Calculated properties

We ran DD-RSH-CAM on phosphorus in an interstitial position in hexagonal cadmium(II) selenide (remark: this charge state isn't settled) and found that its shortest P–Se bond length, q = +3 is 2.30 Å, its shortest P–Se bond length, q = +1 is 2.31 Å, its shortest P–Se bond length, q = 0 is 2.19 Å and its shortest P–Se bond length, q = -1 is 2.26 Å.